First-principles data

MnTiF6 in Fm-3m, neutral Mn vacancy, 32-atom cell; DFT (r2SCAN); mean outward shift of the defect site's first shell of neighbours 0.106 Å; largest shift of a host atom 0.120 Å